Computed values

Task: estimate the r2SCAN+rVV10 result for gallium- and yttrium-codoped wurtzite AlN, with 16.7% and 16.7% of cation sites occupied, respectively (fully relaxed, single Al32Ga8Y8N48 SQS).
Answer: mean Z* of N normal to the c axis -2.70 e and mean Z*zz of N (z ∥ c) -2.82 e

Q: What does r2SCAN+rVV10 give for magnesium- and tin-codoped wurtzite AlN, with 4.17% and 4.17% of cation sites occupied, respectively (fully relaxed, single Al44Mg2Sn2N48 SQS)?
A: The mean Z* of N normal to the c axis is -2.53 e and the mean Z*zz of N (z ∥ c) is -2.69 e.

Task: estimate the r2SCAN+rVV10 result for zinc- and zirconium-codoped wurtzite AlN, with 8.33% and 8.33% of cation sites occupied, respectively ((0001) film, +3% biaxial strain, one Al40Zn4Zr4N48 SQS).
Answer: mean Z* of N normal to the c axis -2.63 e and mean Z*zz of N (z ∥ c) -2.88 e

Task: estimate the r2SCAN+rVV10 result for boron-doped wurtzite Ga0.75Sc0.25N (2.08% of cation sites) (fully relaxed, single Ga35Sc12BN48 SQS).
Answer: mean Z* of N normal to the c axis -2.77 e and mean Z*zz of N (z ∥ c) -2.92 e

Q: What does r2SCAN+rVV10 give for calcium- and titanium-codoped wurtzite AlN, with 16.7% and 16.7% of cation sites occupied, respectively ((0001) film, -2% biaxial strain, one Al32Ca8Ti8N48 SQS)?
A: The mean Z* of N normal to the c axis is -2.71 e and the mean Z*zz of N (z ∥ c) is -2.81 e.

Q: What does r2SCAN+rVV10 give for wurtzite GaN with Ca on 12.5% of the cation sites and Hf on 12.5% of the cation sites (stress-free, one quasi-random Ga36Ca6Hf6N48 cell)?
A: The mean Z* of N normal to the c axis is -2.73 e and the mean Z*zz of N (z ∥ c) is -2.87 e.

Task: estimate the r2SCAN+rVV10 result for magnesium- and tantalum-codoped wurtzite AlN, with 4.17% and 2.08% of cation sites occupied, respectively (fully relaxed, single Al45Mg2TaN48 SQS).
Answer: mean Z* of N normal to the c axis -2.54 e and mean Z*zz of N (z ∥ c) -2.71 e